DFT results

HgZn3Se2Te2 (P3m1), In substituting for Zn (next to 4 Se), 1 in 12 by PET-OMat-S (machine-learned potential) -> ΔE_sub 0.56 eV
BaSe3 (Pc), Bi substituting for Se (site 3 of 3), 1 in 24 by rMS-RPBEl (remark: doubtful: it includes the strain energy of another functional's geometry) -> ΔE_sub 1.25 eV
antifluorite Mg2C, Nb substitutional on Mg (NbMg), 1 of 32 replaced by HSE06 (remark: doubtful: it includes the strain energy of another functional's geometry) -> ΔE_sub 1.78 eV
V15Ru (Pm-3m), Fe substitutional on vanadium (Fe_V) (site 4 of 4), 1 of 30 replaced by r²SCAN -> ΔE_sub -0.05 eV
HfNb2Se6, Ta substitutional on Nb (TaNb) in a sheet, 1 of 6 replaced by r²SCAN (remark: doubtful: the cells may differ in a second way, such as a distortion that only some of them made, so their differences needn't come from the stated change) -> ΔE_sub -0.34 eV
Y4PtGa12 (Im-3m), Si substitutional on Ga (SiGa) (12-fold site), 1 of 24 replaced by HSE06 (remark: doubtful: it includes the strain energy of another functional's geometry) -> ΔE_sub 0.53 eV
chalcopyrite CdGeP2 (I-42d), Zn substituting for Ge, 1 in 8 by r2SCAN+rVV10 -> ΔE_sub 1.22 eV
Ga2Te5 (I4/m), Ag substitutional on Ga (AgGa), 1 of 8 replaced by SevenNet-0+D3(BJ) (machine-learned potential) -> ΔE_sub 0.98 eV
Ba2ScAgO4 (P4/mmm), Cd substituting for Sc, 1 in 4 by r²SCAN -> ΔE_sub 8.21 eV
Al4C2SSe (I-4), Cl substitutional on Se (ClSe), 1 of 8 replaced by vdW-DF3-opt2 (remark: doubtful: it includes the strain energy of another functional's geometry) -> ΔE_sub 0.58 eV
Y3Ge5 (P-62c), Lu substitutional on Y (LuY), 1 of 12 replaced by r2SCAN+rVV10 -> ΔE_sub 0.38 eV
Y3ScO (R-3m), C substitutional on O (CO), 1 of 7 replaced by HSE06 -> ΔE_sub 4.94 eV